Calculated properties

## Nb14MoRu intermetallic [Cmmm]
DFT-r2SCAN results
magnitude of e²qQ/h at the Ru site: 17.0 MHz
highest NQR transition frequency for Ru: 5.04 MHz

## LaAuAl4Ge2 [R-3m]
DFT-r2SCAN results
magnitude of e²qQ/h at the Ge site: 17.4 MHz
highest NQR transition frequency for Ge: 2.90 MHz

## calcium zinc phosphide (CaZnP14) [Pnma]
DFT-r2SCAN results
magnitude of e²qQ/h at the Zn site: 7.91 MHz
highest NQR transition frequency for Zn: 2.37 MHz

## scandium titanium phosphide (ScTiP2) [R-3m]
DFT-r2SCAN results
magnitude of e²qQ/h at the Ti site: 6.24 MHz
highest NQR transition frequency for Ti: 1.34 MHz
Vzz(P): -0.30 ×10²¹ V/m²
EFG asymmetry parameter η at the P site: 0.00

## tantalum chromium gallium carbide (TaCrGaC) [P-3m1]
DFT-r2SCAN results
magnitude of e²qQ/h at the Cr site: 3.45 MHz
highest NQR transition frequency for Cr: 1.73 MHz
Vzz(Ga): -13.9 ×10²¹ V/m²
EFG asymmetry parameter η at the Ga site: 0.00
magnitude of e²qQ/h at the Ga site: 57.6 MHz
highest NQR transition frequency for Ga: 28.8 MHz

## ScZr3Nb intermetallic [P-1]
DFT-r2SCAN results
magnitude of e²qQ/h at the Nb site: 41.6 MHz
highest NQR transition frequency for Nb: 6.93 MHz

## nickel cobalt plutonium oxide (NiCoPuO6) [P-31c]
r2SCAN+U results
magnitude of e²qQ/h at the Co site: 28.9 MHz
highest NQR transition frequency for Co: 6.19 MHz
Vzz(O): -8.03 ×10²¹ V/m²
EFG asymmetry parameter η at the O site: 0.28
magnitude of e²qQ/h at the O site: 4.97 MHz
highest NQR transition frequency for O: 1.47 MHz

## cesium magnesium tin telluride (Cs2Mg2SnTe4) [C2/m]
r2SCAN+rVV10 results
magnitude of e²qQ/h at the Mg site: 4.54 MHz
highest NQR transition frequency for Mg: 1.28 MHz
Vzz(Sn): 12.1 ×10²¹ V/m²
EFG asymmetry parameter η at the Sn site: 0.06

## zinc cobalt plutonium oxide (ZnCoPuO6) [P-31c]
r2SCAN+U results
magnitude of e²qQ/h at the Co site: 27.8 MHz
highest NQR transition frequency for Co: 5.96 MHz
Vzz(O): -7.88 ×10²¹ V/m²
EFG asymmetry parameter η at the O site: 0.32
magnitude of e²qQ/h at the O site: 4.88 MHz
highest NQR transition frequency for O: 1.44 MHz

## Mo2Pd9Cu intermetallic [P4/mmm]
DFT-r2SCAN results
magnitude of e²qQ/h at the Cu site: 8.46 MHz
highest NQR transition frequency for Cu: 4.23 MHz

## TiAuIn intermetallic [P63/mmc]
DFT-r2SCAN results
magnitude of e²qQ/h at the In site: 306 MHz
highest NQR transition frequency for In: 51.1 MHz

## ordered LaAgGe0.5Si0.5 [P-6m2]
DFT-r2SCAN results
magnitude of e²qQ/h at the Ge site: 17.8 MHz
highest NQR transition frequency for Ge: 2.96 MHz
Vzz(Si): -1.68 ×10²¹ V/m²
EFG asymmetry parameter η at the Si site: 0.00

## FrYZnSe3 [Cmcm]
r2SCAN+rVV10 results
magnitude of e²qQ/h at the Zn site: 11.3 MHz
highest NQR transition frequency for Zn: 3.38 MHz

## Mg3TiNi2 intermetallic [Fd-3m]
DFT-r2SCAN results
magnitude of e²qQ/h at the Ti site: 27.4 MHz
highest NQR transition frequency for Ti: 5.88 MHz
Vzz(Ni): -3.30 ×10²¹ V/m²
EFG asymmetry parameter η at the Ni site: 0.00
magnitude of e²qQ/h at the Ni site: 12.9 MHz
highest NQR transition frequency for Ni: 6.46 MHz

## Mg3Rh2CuIn3 [P-62m]
DFT-r2SCAN results
magnitude of e²qQ/h at the In site: 224 MHz
highest NQR transition frequency for In: 37.3 MHz

## Ta2IrPd intermetallic [P4/mmm]
DFT-r2SCAN results
magnitude of e²qQ/h at the Pd site: 65.2 MHz
highest NQR transition frequency for Pd: 19.6 MHz